| compound | system | theory | remark | result |
|---|---|---|---|---|
| an antiparallel bilayer of HfS2 in AbC AcB stacking | at +4% biaxial strain, sites lettered from the bottom, anions in capitals | rev-vdW-DF2 | not checked against measurements | valence band edge referenced to the upper vacuum level -6.658 eV; CBM energy referenced to the top-surface vacuum level -5.202 eV |
| SnS-type GeS monolayer | at +4% strain along the armchair axis with the other axis held, relaxed from a polar start | HSE06 on r²SCAN+rVV10 geometries | not checked against measurements | energy of the valence band top at the Gamma point measured from the vacuum level above -5.637 eV; CBM energy at 0.75 of the distance from Γ to Y, referenced to the top-surface vacuum level -3.135 eV |
| a bilayer of WSSe (S-W-Se from the bottom) on MoSSe (S-Mo-Se from the bottom) in AbA BcB stacking | sites lettered from the bottom, anions in capitals, strained to a common lattice | rev-vdW-DF2 | not checked against measurements | valence band edge referenced to the upper vacuum level -4.714 eV; CBM energy referenced to the top-surface vacuum level -3.574 eV |
| SnS-type SnSe monolayer | at -2% biaxial strain, relaxed from a polar start | r²SCAN+rVV10 | not checked against measurements | valence band maximum relative to the vacuum above (at 0.78 of the way from Γ to X) -4.469 eV; CBM energy at 0.80 of the distance from Γ to Y, referenced to the top-surface vacuum level -3.252 eV |
| 4-monolayer-thick WSe2 film stacked as AbA BaB AbA BaB | sites lettered from the bottom, anions in capitals | HSE06 on r²SCAN+rVV10 geometries | not checked against measurements | energy of the valence band top at the Gamma point measured from the vacuum level above -5.260 eV; projected weight of the highest-energy valence band state on layer 1 from the bottom 10 %; projected weight of the highest-energy valence band state on layer 2 from the bottom 40 %; projected weight of the highest-energy valence band state on layer 3 from the bottom 40 %; projected weight of the highest-energy valence band state on layer 4 from the bottom 10 %; CBM energy at 0.53 of the distance from Γ to K, referenced to the top-surface vacuum level -3.616 eV |
| a parallel bilayer of PtSe2 on ZrS2 in AbC AbC stacking | sites lettered from the bottom, anions in capitals, strained to a common lattice | rev-vdW-DF2 with spin-orbit coupling | not checked against measurements | VBM relative to the vacuum level above (at 0.17 of the way from Γ to K) -5.622 eV; projected weight of the highest-energy valence band state on layer 1 from the bottom 6 %; projected weight of the highest-energy valence band state on layer 2 from the bottom 94 %; conduction band minimum at M relative to the top vacuum level -5.430 eV; CBM weight on layer 1 from the bottom 98 %; CBM weight on layer 2 from the bottom 2 % |
| monolayer HfS2 on a polar monolayer of α-In2Se3-type Ga2S3 | 1×1 on 1×1 cells, the polar layer strained to fit, the polar layer's dipole towards HfS2, which lies on its fourfold side | rev-vdW-DF2 with spin-orbit coupling | not checked against measurements | VBM with respect to the top-side vacuum level (at 0.31 of the way from Γ to M) -5.592 eV; projected weight of the highest-energy valence band state on layer 1 from the bottom 100 %; projected weight of the highest-energy valence band state on layer 2 from the bottom 0.00 %; conduction band minimum at M relative to the top vacuum level -5.364 eV; CBM weight on layer 1 from the bottom 1 %; CBM weight on layer 2 from the bottom 99 % |
| 5-layer stack of MoS2 in AbA CaC AbA BaB AbA stacking | sites lettered from the bottom, anions in capitals | r²SCAN+rVV10 | not checked against measurements | energy of the valence band top at the Gamma point measured from the vacuum level above -5.538 eV; projected weight of the highest-energy valence band state on layer 1 from the bottom 5 %; projected weight of the highest-energy valence band state on layer 2 from the bottom 23 %; projected weight of the highest-energy valence band state on layer 3 from the bottom 39 %; projected weight of the highest-energy valence band state on layer 4 from the bottom 27 %; projected weight of the highest-energy valence band state on layer 5 from the bottom 6 % |
| a parallel bilayer of BN in Ab Bc stacking | at +4% biaxial strain, sites lettered from the bottom, anions in capitals | rev-vdW-DF2 with spin-orbit coupling | not checked against measurements | valence-band maximum (VBM) at K vs. vacuum above the slab -6.016 eV; projected weight of the highest-energy valence band state on layer 1 from the bottom 100 %; projected weight of the highest-energy valence band state on layer 2 from the bottom 0.00 %; conduction band minimum at K relative to the top vacuum level -1.812 eV; CBM weight on layer 1 from the bottom 0.00 %; CBM weight on layer 2 from the bottom 100 % |
| monolayer HfS2 on monolayer H-MoTe2 in antiparallel AbA BaC stacking | sites lettered from the bottom, anions in capitals, strained to a common lattice | optB86b-vdW | not checked against measurements; rough, as the gap is nearly or fully closed | valence band edge referenced to the upper vacuum level -5.394 eV; CBM energy referenced to the top-surface vacuum level -5.384 eV |
| a 4-layer stack of GaSe in AbbA BccB CaaC AbbA stacking | sites lettered from the bottom, anions in capitals | optB86b-vdW | not checked against measurements | valence band edge referenced to the upper vacuum level -5.427 eV; CBM energy referenced to the top-surface vacuum level -4.320 eV |
| bilayer of α-In2Se3-type In2S3 (fourfold side down) on α-In2Se3-type In2S3 (fourfold side up) in AcBbA BaAcB stacking | sites lettered from the bottom, anions in capitals | rev-vdW-DF2 with spin-orbit coupling | not checked against measurements; a layer's own planes slip at some shifts, so it may keep its form only by symmetry | VBM with respect to the top-side vacuum level (at 0.29 of the way from Γ to M) -7.184 eV; projected weight of the highest-energy valence band state on layer 1 from the bottom 50 %; projected weight of the highest-energy valence band state on layer 2 from the bottom 50 %; Γ-valley conduction band edge E_c relative to the vacuum level on the upper side -6.277 eV; CBM weight on layer 1 from the bottom 50 %; CBM weight on layer 2 from the bottom 50 % |